Within r2SCAN meta-GGA, triclinic ordered In0.5Ga0.5S (P-1, no. 2) is found to have a formation energy per atom of -0.7 eV per atom. Within r2SCAN meta-GGA, hexagonal Hf2GeP (P6_3/mmc, no. 194) is found to have a density ρ of 10.04 g/cm^3, a formation energy with respect to competing phases of 21 meV/atom, a cohesive energy of 6.04 eV per atom and a Fermi-level density of states of 0.56 per eV per atom. Within r2SCAN meta-GGA, tetragonal Pt5PbSn (P4/mmm, no. 123) is found to have a net magnetization of 0.0 Bohr magnetons per atom. Within r2SCAN meta-GGA, cubic Tl3GaF6 (Fm-3m, no. 225) is found to have a V/N of 18 Å3/atom.